DFT results

## amorphous Na2Si2O5, reaction Na-O + H2O → Na-OH + H-O of one molecule with one Na-O bond, at one 2.2 Å bond picked for a low transition state and for a low product, with the attacked Na bonded to 3 O, and the leaving O to 1 Si and 2 Na at angles of 87° and 145° to the bond, in the product
r2SCAN+rVV10 results
remark: a learned potential made the glass; other bonds change too; the product is barely a minimum
distance of the departing oxygen atom from the attacked sodium atom: 3.67 Å
r(Na_attacked–O_molecule): 2.25 Å
distance d(O–H) between the molecule's O and the H being transferred: 2.68 Å
distance d(O–H) between the leaving and transferred atoms: 0.97 Å

## zinc-blende InP (F-43m), Cl on P's site, charge +2, no free-carrier scattering, 1e20 defects/cm³
r2SCAN + T-matrix and Boltzmann transport results
remark: this method missed its lab check on dopants that give free carriers; the defect's scattering is probably a little low
lattice contribution to the thermal conductivity at 200 K: 28.2 W/(m K)
lattice contribution to the thermal conductivity at 400 K: 16.2 W/(m K)
lattice contribution to the thermal conductivity at 600 K: 11.5 W/(m K)

## amorphous InGaZnO4 (a-InGaZnO4), O atom (bonded to 2 In, 1 Ga and 1 Zn; 2.76 Å from the defect) at interstitial H (charge -1; as H on metal; nearest metals Ga at 1.6 Å, Zn at 1.7 Å, In at 2.9 Å, Zn at 3.0 Å and Zn at 3.5 Å)
LAK on r2SCAN geometries results
remark: such values missed their lab check; a learned potential made the glass; usually not the lowest form at this charge; includes a lasting rearrangement of the glass; the sign means little, as η is near 1
C_Q(¹⁷O): -2.65 MHz

## gas-phase reaction Sb(OEt)3 → SbH(OEt)2 + MeCHO
transition-state theory on ωB97M-V//PBE0-D3(BJ) results
remark: not checked against measurements
base-10 logarithm of the high-pressure limiting rate constant (in s⁻¹) at 200 °C: -7.9
base-10 logarithm of the high-pressure limiting rate constant (in s⁻¹) at 300 °C: -4.3
base-10 logarithm of the high-pressure limiting rate constant (in s⁻¹) at 400 °C: -1.7

## an isolated pair of neutral Be and Cs atoms, lowest electronic state found, head-on collision, by centre-of-mass energy
scalar-relativistic MP2 results
remark: not checked against measurements
internuclear separation at closest approach for E = 1 eV: 2.550 Å
internuclear separation at closest approach for E = 3 eV: 2.053 Å
internuclear separation at closest approach for E = 10 eV: 1.534 Å
internuclear separation at closest approach for E = 30 eV: 1.207 Å
internuclear separation at closest approach for E = 100 eV: 0.864 Å
internuclear separation at closest approach for E = 300 eV: 0.608 Å

## α-quartz silicon dioxide, Fe(i), charge +2, spin 2, about C1 symmetry, nucleus: O with 2 Si at 1.65 to 1.68 Å and 1 Fe at 2.21 Å, 2.21 Å from the atom with the most spin
PBEsol on HSE06 geometries results
isotropic ¹⁷O hyperfine constant A_iso: -10.5 MHz
oxygen-17 anisotropic hyperfine constant b, defined by A∥ = a + 2b: -2.01 MHz
¹⁷O nuclear quadrupole coupling e²Qq/h: 4.74 MHz
Voronoi spin population of the atom: 0.051 electrons

## β-phase Si3N4(0001) covered by 6.0 OH and 6.0 NH per nm², tricarbonyl(trimethylenemethane)ruthenium adsorbed, at a gas pressure of 10 Pa, in a 1.50 nm² simulation cell
transition-state theory on r2SCAN+rVV10 results
remark: not checked against measurements; the slab has a lower form
common logarithm of the fraction of sites occupied by the intact molecule at equilibrium at 250 °C, disregarding reactions: -7.8

## O interstitial in amorphous In-Ga-O (In:Ga = 3:1), site geometry at q = 0: peroxide, O(1)–In 2.23, 2.24 Å, O(2)–In 2.07, 2.17 Å, E_F = E_C, ½O2 reference
HISS results
remark: a learned potential made the glass; not checked against measurements, and a related check on crystals missed; one site in one model
E_f (q = 0): 0.77 eV
E_f (q = -2): -1.74 eV

## interstitial O in amorphous In-Zn oxide (In:Zn = 1:2), at a site where it rests at charge 0 as a peroxide ion, with O bonded to Zn at 2.04 Å, Zn at 2.05 Å, Zn at 2.11 Å, and O bonded to Zn at 2.01 Å, Zn at 2.02 Å
r2SCAN results
remark: a learned potential made the glass; not checked against measurements, and a related check on crystals missed; the RPA puts such levels lower in energy; one site in one model; in a larger cell the conduction band may take its electrons
(2-/0) defect level below the bottom of the conduction band: 0.14 eV

## atomic N adsorbed on W(110), with half a layer of O in threefold hollows (2×1), coverage 0.88 per nm²
r2SCAN+rVV10 results
remark: a bond of the surface opens
adsorbate net charge from Bader analysis: -1.30 e
adsorbate-induced work function change: 0.21 eV
magnitude of the net Hirshfeld spin moment on the adsorbate: 0.00 μ_B

## defective CaTiO3 in the perovskite structure with 1 O vacancy and 1 Ti-site Ca per 8 f.u., lowest-energy config. found, stress = 0, SG P1, pseudocubic a ≤ b ≤ c
r2SCAN+rVV10 results
remark: not checked against measurements
lattice parameter a: 3.839 Å
cell parameter along the b axis: 3.843 Å
c-axis length: 3.872 Å
formula unit volume V_fu: 57.11 Å³
average inter-octahedral bond angle at the shared anions: 152.1 °
largest cell-angle deviation Δθ_max from 90°: 1.4 °

## missing oxygen atom in amorphous In-Ga oxide with an In-to-Ga atomic ratio of 1:2, averaged across samples
HSE06 (relaxed in HSE06) + transition-state theory with r2SCAN prefactors results
remark: a learned potential made the glass; not checked against measurements
diffusion activation energy of the defect (charge state +2, 100–400 °C): 1.48 eV

## Ir4Si5 (P2_1/m, #11), r2SCAN cell and atomic positions, with c > a > b
PBEsol + Boltzmann transport with a constant relaxation time results
remark: the same calculation in r2SCAN missed its lab check on Hall coefficients for a constant mean free path; so anisotropic that a polycrystal's value can lie far from the mean
ordinary Hall effect (OHE) coefficient averaged over orientations at 295 K (weak field, negative for electrons): -5.69 ×10⁻¹⁰ m³/C

## gaseous AgCl(PMe3), name: chloro(trimethylphosphine)silver
B2GP-PLYP-D3(BJ)//ωB97X-D3(BJ) results
remark: not checked against measurements; the ion is at best metastable
vertical electron detachment energy of the anion: 0.82 eV

## Ge(111) with a monolayer of H (one on each outermost Ge atom), etch step (*Ge)2GeF2 + HF(g) + NH3(g) → (*Ge)GeF3 + *GeH + NH3(g) (HF breaking the Ge-Ge back bond, with NH3 as the proton's relay; once the site has reacted with 1 HF), cell area 1.25 nm²
HSE06-D3(BJ)//r2SCAN+rVV10 results
remark: its k-points omit Γ, so the gap may be too wide
computed E_g of the thin slab before reaction, surface states included: 1.89 eV
highest occupied orbital energy of the initial slab on the absolute vacuum scale: -5.38 eV
vacuum-aligned LUMO level of the starting slab: -3.49 eV
computed thin-slab band gap including surface states after the reaction step and removal of any gaseous product: 1.84 eV
top of the slab's occupied states relative to vacuum at the end of the step, with any evolved gas removed: -5.65 eV
lowest unoccupied energy level of the slab relative to vacuum after the reaction step and removal of any gaseous product: -3.81 eV

## gas-phase reaction Ru(Me-amd)2(CO)2 → Ru(Me-amd)(CH3)(CO)2 + CH3NCNCH3, Me-amd: N,N'-dimethylacetamidinate
r2SCAN+rVV10//PBE0-D3(BJ) results
remark: not checked against measurements
heat of reaction, ΔH, at 298 K: 204.5 kJ/mol